Calculated properties

adsorbed BH₃ on Ir(211) with preadsorbed F at 14.6 atoms/nm², 1.09 nm² surface supercell | RPBE//rev-vdW-DF2 (remark: the same calculation in rev-vdW-DF2 missed its lab check on clean surfaces; the layer rearranges into a higher form than its reference, and a lower one may exist; an adsorbed state may be short-lived; the layer has a lower arrangement that the search missed) | change in adsorption energy relative to the clean surface (positive = weaker binding): 1.23 eV